Calculated properties

Calculations on an O atom (bonded to 2 In, 1 Ga and 1 Zn; 2.55 Å from the defect) at an O vacancy holding two H (charge 0; as two H on metals; the missing O was bonded to 3 In and 1 Zn; nearest metals Zn at 1.9 Å, In at 2.2 Å, In at 2.2 Å, In at 2.3 Å and Ga at 3.1 Å) in amorphous InGaZnO4 (cooled at 3 K/ps) with LAK on r2SCAN geometries (remark: such values missed their lab check; a learned potential made the glass) yield a nuclear quadrupole coupling constant C_Q of ¹⁷O of -2.00 MHz.